MoOCl4 on OH/H-terminated Si(100)-(2×1), one of each per dimer, with the OH groups all on one side of the dimer row (coverage 0.85 per nm², reacted: split into MoCl4 (on O) and O (on Si), 1 Mo-O bond opened) was studied in r2SCAN+rVV10 (remark: not checked against measurements; other products may be lower), where its reactive adsorption energy E_ads vs. gas-phase adsorbate (more negative = stronger binding) equals -2.98 eV.
BH3 on O-precovered Ru(0001) (quarter monolayer, hcp hollows, 2×2 periodicity) (coverage 0.99 per nm², reacted: split into BH2 (on O and Ru) and H (on Ru), 1 B-H bond opened) was studied in RPBE (remark: not checked against measurements; counts from the monomer, though the vapour can be largely dimers; other products may be lower), where its reactive adsorption energy E_ads vs. gas-phase adsorbate (more negative = stronger binding) equals -2.16 eV.
Within r2SCAN+rVV10, RuCp2 adsorbed on bare Ni(111) (coverage 1.20 per nm², reacted: split into RuC10H9 (on Ni) and H (on Ni), 1 C-H bond opened) (remark: this method missed its lab check; other products may be lower) is found to have a reactive adsorption energy E_ads vs. gas-phase adsorbate (more negative = stronger binding) of -1.46 eV.
Within r2SCAN+rVV10, SiMe3Cl adsorbed on bare rutile TiO2(110) (coverage 0.87 per nm², reacted: split into SiC3H9 (on O) and Cl (on Ti), 1 Si-Cl bond opened) (remark: not checked against measurements; depends on the slab's thickness; other products may be lower) is found to have a reactive adsorption energy E_ads vs. gas-phase adsorbate (more negative = stronger binding) of -1.74 eV.
SiH2(NMe2)2 adsorbed on bare Ir(111) (coverage 0.98 per nm², reacted: split into SiC4H12N2 (on Ir) and 2 × H (on Ir), 2 Si-H bonds opened) was studied in vdW-DF2 (remark: the same calculation in r2SCAN+rVV10 missed its lab check; other products may be lower), where its reactive adsorption energy E_ads vs. gas-phase adsorbate (more negative = stronger binding) equals -2.13 eV.
Within rev-vdW-DF2, RuO4 on clean Ta-terminated θ-TaN(0001) (coverage 1.12 per nm², reacted: split into Ru (on Ta) and 4 × O (on Ta), 4 Ru-O bonds opened) (remark: the same calculation in r2SCAN+rVV10 missed its lab check; the surface is metastable, as it has a lower form; other products may be lower) is found to have a reactive adsorption energy E_ads vs. gas-phase adsorbate (more negative = stronger binding) of -18.83 eV.
Within r2SCAN+rVV10, the SiH2I2/amorphous SiO2 adsorption system, dried surface with strained, exposed silicon and 1.4 free OH per nm² (coverage 0.69 per nm², reacted: split into SiHI2 (on O) and H (on Si), 1 Si-H bond opened) (remark: this method missed its lab check; one small patch, and a learned potential made the glass; the surface is metastable, as it has a lower form; other products may be lower) is found to have a reactive adsorption energy E_ads vs. gas-phase adsorbate (more negative = stronger binding) of -2.99 eV.
Within RPBE-D3//r2SCAN+rVV10, O2 adsorbed on bare Si0.5Ge0.5(100), with buckled dimers (p(2×2)) (coverage 0.82 per nm², reacted: split into O (on Si) and O (on Ge and Si), 1 O-O bond opened) (remark: the same calculation in r2SCAN+rVV10 missed its lab check; one random arrangement of the alloy; other products may be lower) is found to have a reactive adsorption energy E_ads vs. gas-phase adsorbate (more negative = stronger binding) of -6.28 eV.
Zr(NMe2)4 adsorbed on amorphous Al2O3 with 7.2 OH per nm² (coverage 0.45 per nm², reacted: ZrC8H25N4 (with H from the surface, on O)) was studied in r2SCAN+rVV10 (remark: not checked against measurements; one small patch, and a learned potential made the glass; the surface is metastable, as it has a lower form; other products may be lower), where its reactive adsorption energy E_ads vs. gas-phase adsorbate (more negative = stronger binding) equals -2.78 eV.
Within HSE06-D3//r2SCAN+rVV10, AlMe3 adsorbed on bare Ge(100), with buckled dimers (p(2×2)) (coverage 0.78 per nm², reacted: split into AlC2H6 (on Ge) and CH3 (on Ge), 1 Al-C bond opened) (remark: the same calculation in r2SCAN+rVV10 missed its lab check; counts from the monomer, though the vapour can be largely dimers; other products may be lower) is found to have a reactive adsorption energy E_ads vs. gas-phase adsorbate (more negative = stronger binding) of -2.08 eV.
H2S adsorbed on bare C54-TiSi2(001) (coverage 0.64 per nm², reacted: split into SH (on Si and Ti) and H (on Si and Ti), 1 S-H bond opened) was studied in optB88-vdW (remark: not checked against measurements; the thin slab distorts; the surface is metastable, as it has a lower form; other products may be lower), where its reactive adsorption energy E_ads vs. gas-phase adsorbate (more negative = stronger binding) equals -1.76 eV.
Within r2SCAN+rVV10, adsorbed HBr on amorphous HfO2 at an OH coverage of 6.7 groups per nm² (coverage 0.84 per nm², reacted: split into Br (unbound) and H (on O), 1 Br-H bond opened) (remark: not checked against measurements; one small patch, and a learned potential made the glass; other products may be lower) is found to have a reactive adsorption energy E_ads vs. gas-phase adsorbate (more negative = stronger binding) of -1.47 eV.
GaEt3 adsorbed on hydroxylated bixbyite In2O3(111), with 3.4 bridging OH per nm² (coverage 0.56 per nm², reacted: split into GaC4H10 (on O) and C2H5 (on O), 1 Ga-C bond opened) was studied in RPBE-D3//r2SCAN+rVV10 (remark: not checked against measurements; electrons probably enter the slab's conduction band, so it's sensitive to the cell and method; other products may be lower), where its reactive adsorption energy E_ads vs. gas-phase adsorbate (more negative = stronger binding) equals -1.58 eV.
MeSH adsorbed on bare Mo(110) (coverage 0.89 per nm², reacted: split into CH3S (on Mo) and H (on Mo), 1 S-H bond opened) was studied in RPBE (remark: the same calculation in r2SCAN+rVV10 missed its lab check; other products may be lower), where its reactive adsorption energy E_ads vs. gas-phase adsorbate (more negative = stronger binding) equals -2.49 eV.
Within rev-vdW-DF2//r2SCAN+rVV10, adsorbed SiH2I2 on amorphous InGaZnO4 at an OH coverage of 6.9 groups per nm² (coverage 0.86 per nm², reacted: split into SiH2 (on O), I (on Zn) and I (on In), 2 I-Si bonds opened) (remark: not checked against measurements; one small patch, and a learned potential made the glass; the surface is metastable, as it has a lower form; other products may be lower) is found to have a reactive adsorption energy E_ads vs. gas-phase adsorbate (more negative = stronger binding) of -3.33 eV.
Within HSE06-D3//r2SCAN+rVV10, AlMe2Cl adsorbed on bare β-Si3N4(10-10) (coverage 0.76 per nm², reacted: split into AlCH3 (on N), CH3 (on Si) and Cl (on Si), 1 Al-C and 1 Al-Cl bonds opened) (remark: not checked against measurements; counts from the monomer, though the vapour can be largely dimers) is found to have a reactive adsorption energy E_ads vs. gas-phase adsorbate (more negative = stronger binding) of -7.71 eV.
W(NtBu)2(NMe2)2 adsorbed on bare W(110) (coverage 0.67 per nm², reacted: split into WC10H24N3 (on W) and C2H6N (on W), 1 W-N bond opened) was studied in vdW-DF2 (remark: the same calculation in r2SCAN+rVV10 missed its lab check; other products may be lower), where its reactive adsorption energy E_ads vs. gas-phase adsorbate (more negative = stronger binding) equals -3.11 eV.
Within rev-vdW-DF2//r2SCAN+rVV10, TiCl4 adsorbate on a hydroxylated Y2O3(111) surface (bixbyite structure) with a bridging OH coverage of 3.1 per nm² (coverage 0.52 per nm², reacted: split into TiCl3 (on O and Y) and Cl (on Y), 1 Ti-Cl bond opened) (remark: not checked against measurements; other products may be lower) is found to have a reactive adsorption energy E_ads vs. gas-phase adsorbate (more negative = stronger binding) of -4.30 eV.
Within vdW-DF2, tricarbonyl(2,3-dimethylbutadiene)ruthenium adsorbed on bare RuAl(110) (coverage 1.00 per nm², reacted: split into RuC8H10O2 (on Al and Ru) and CO (on Ru), 1 Ru-C bond opened) (remark: the same calculation in r2SCAN+rVV10 missed its lab check; other products may be lower) is found to have a reactive adsorption energy E_ads vs. gas-phase adsorbate (more negative = stronger binding) of -1.88 eV.
W(CO)6 adsorbed on bare Cu(111) (coverage 1.14 per nm², reacted: split into WC5O5 (on Cu) and CO (on Cu), 1 W-C bond opened) was studied in vdW-DF2 (remark: the same calculation in r2SCAN+rVV10 missed its lab check; other products may be lower), where its reactive adsorption energy E_ads vs. gas-phase adsorbate (more negative = stronger binding) equals -0.20 eV.
Within r2SCAN+rVV10, NF3 adsorbed on hydroxylated hexagonal La2O3(0001) with 10.0 OH per nm² (coverage 0.83 per nm², reacted: split into NF2 (unbound) and F (on La), 1 F-N bond opened) (remark: not checked against measurements; one of several forms of this termination; the surface is metastable, as it has a lower form; other products may be lower) is found to have a reactive adsorption energy E_ads vs. gas-phase adsorbate (more negative = stronger binding) of -0.79 eV.
SiMe3Cl adsorbed on hydroxylated wurtzite ZnO(0001), with 5.6 bridging OH per nm² (coverage 0.92 per nm², reacted: split into SiC3H9 (on O) and Cl (on Zn), 1 Si-Cl bond opened) was studied in rev-vdW-DF2//r2SCAN+rVV10 (remark: not checked against measurements; the slab has an unscreened polarization field; other products may be lower), where its reactive adsorption energy E_ads vs. gas-phase adsorbate (more negative = stronger binding) equals -2.54 eV.
Within HSE06-D3//r2SCAN+rVV10, Zr(NMe2)4 adsorbed on hydroxylated rutile SnO2(110), with 4.7 terminal OH and 4.7 bridging OH per nm² (coverage 0.78 per nm², reacted: ZrC8H26N4 (with H2 from the surface, on O)) (remark: not checked against measurements; depends on the slab's thickness; other products may be lower) is found to have a reactive adsorption energy E_ads vs. gas-phase adsorbate (more negative = stronger binding) of -3.46 eV.
Within HSE06-D3//r2SCAN+rVV10, SiHMe3 adsorbed on bare monoclinic ZrO2(-111) (coverage 0.75 per nm², reacted: split into SiC3H9 (on O) and H (on Zr), 1 Si-H bond opened) (remark: not checked against measurements; other products may be lower) is found to have a reactive adsorption energy E_ads vs. gas-phase adsorbate (more negative = stronger binding) of -1.58 eV.
Within rev-vdW-DF2//r2SCAN+rVV10, CF2 adsorbed at the bare (10-10) facet of AlN (coverage 1.08 per nm², reacted: split into CF (on Al and N) and F (on Al), 1 C-F bond opened) (remark: not checked against measurements; other products may be lower) is found to have a reactive adsorption energy E_ads vs. gas-phase adsorbate (more negative = stronger binding) of -4.87 eV.
Within r2SCAN+rVV10, CO2 adsorbed at the bare TiN(111) surface terminated by Ti atoms (coverage 1.08 per nm², reacted: split into CO (on Ti) and O (on Ti), 1 C-O bond opened) (remark: this method missed its lab check; the slab's magnetism is unchecked; the slab's magnetism is probably much exaggerated; other products may be lower) is found to have a reactive adsorption energy E_ads vs. gas-phase adsorbate (more negative = stronger binding) of -5.86 eV.